Simulation summary

Zr5Si2O4S4 (space group I4/mmm, tetragonal)
functional: GGA-PBE
ΔHf: -2.15 eV atom⁻¹

Li3BiO4 (space group C2/m, monoclinic)
functional: r²SCAN
ΔHf: -1.65 eV atom⁻¹

Li2V(PO4)F2 (space group Pc, monoclinic)
functional: r2SCAN+U
ΔHf: -2.79 eV atom⁻¹

Na2CoVO4 (space group Pc)
functional: r²SCAN
ΔHf: -2.00 eV atom⁻¹

SbB3O6 (space group C2, monoclinic)
functional: r2SCAN+D4
ΔHf: -2.31 eV atom⁻¹

Sr2SiSe4 (space group P21/m, monoclinic)
functional: HSEsol
ΔHf: -1.56 eV atom⁻¹

Cs2MnVBr6 (space group Fm-3m, cubic)
functional: GGA-PBE
ΔHf: -1.19 eV atom⁻¹

W2OsB (space group P212121, orthorhombic), no spin
functional: r²SCAN
ΔHf: -0.15 eV atom⁻¹

rhombohedral graphite (carbon) (space group R-3m, rhombohedral)
functional: r2SCAN+D3
ΔHf: 0.00 eV atom⁻¹
measured: C (diamond, Fd-3m): formation enthalpy 1.895 kJ/mol, or 0.01964 eV/atom (298 K)

Nd2Th3O9 (space group I-4m2, tetragonal)
functional: r²SCAN
ΔHf: -3.94 eV atom⁻¹

HfFe (space group Pm-3m, cubic)
functional: r²SCAN
ΔHf: -0.13 eV atom⁻¹

LiLaAu4O8 (space group I-4)
functional: r²SCAN
ΔHf: -1.11 eV atom⁻¹

TiTaB4 (space group Immm)
functional: r²SCAN
ΔHf: -0.94 eV atom⁻¹

MgZr5V4F30 (space group P-1)
functional: r2SCAN+U
ΔHf: -3.73 eV atom⁻¹

Na3Co2O5 (space group P-1, triclinic)
functional: r2SCAN+U
ΔHf: -1.44 eV atom⁻¹

cinnabar (mercury sulfide) (space group P3121, trigonal)
functional: HSEsol
ΔHf: -0.25 eV atom⁻¹
measured: formation enthalpy -58.2 kJ/mol (298 K, red form)

ErRh2Zn (space group Fm-3m, cubic)
functional: r²SCAN
ΔHf: -0.74 eV atom⁻¹

V2O3F (space group Cmcm, orthorhombic)
functional: r2SCAN+U+rVV10
ΔHf: -2.67 eV atom⁻¹

MoBe4Si (space group F-43m, cubic)
functional: r²SCAN
ΔHf: -0.01 eV atom⁻¹

LaMg3 (space group Fm-3m)
functional: r²SCAN
ΔHf: -0.15 eV atom⁻¹
measured: formation enthalpy -51.7 kJ/mol (DO3)

La2Cu2Cd (space group P4/mbm, tetragonal)
functional: r²SCAN
ΔHf: -0.25 eV atom⁻¹

Pb2OsBr6 (space group Fm-3m, cubic)
functional: r2SCAN+rVV10
ΔHf: -0.47 eV atom⁻¹

Ca2MgSb2 (space group Cmc21, orthorhombic), no spin
functional: r²SCAN
ΔHf: -1.07 eV atom⁻¹

Li7Cd4In2P7 (space group Cm, monoclinic)
functional: r²SCAN
ΔHf: -0.55 eV atom⁻¹

LaZnSi (space group I41md, tetragonal)
functional: GGA-PBE
ΔHf: -0.63 eV atom⁻¹

KCo2F6 (space group F-43m, cubic)
functional: HSE
ΔHf: -2.51 eV atom⁻¹

TaSeS (space group P63mc)
functional: rev-vdW-DF2
ΔHf: -0.97 eV atom⁻¹

MnNi2Zn2 (space group P2/m, monoclinic)
functional: r²SCAN
ΔHf: -0.20 eV atom⁻¹

La2MoO6 (space group I-42m, tetragonal)
functional: r2SCANh
ΔHf: -3.10 eV atom⁻¹

NaTlI4 (space group F222)
functional: GGA-PBE
ΔHf: -0.59 eV atom⁻¹

KZnAs (space group P63/mmc, hexagonal)
functional: r2SCAN+rVV10
ΔHf: -0.59 eV atom⁻¹

LiMn2CuAs2 (space group P4/nmm, tetragonal)
functional: r²SCAN
ΔHf: -0.46 eV atom⁻¹